Simulation summary

Within r²SCAN on HSE06 geometries, a pair made of Ga substituting for Si and S substituting for C in 4H-carborundum (4H polytype, charge 0, spin 1/2, on the hexagonal site of C and the hexagonal site of Si, about C1 symmetry, nucleus: C with 4 Si at 1.88 to 1.89 Å, 3.56 Å from the atom with the most spin) (remark: may not be the lowest state of this charge; the cell is far too small for this state; sensitive to the k-mesh; in a test radical the isotropic part was over 25% off the all-electron value) is found to have a ¹³C Fermi contact term a of 33.5 MHz and an anisotropic ¹³C HFC A_aniso (A∥ = A_iso + 2A_aniso) of -0.15 MHz.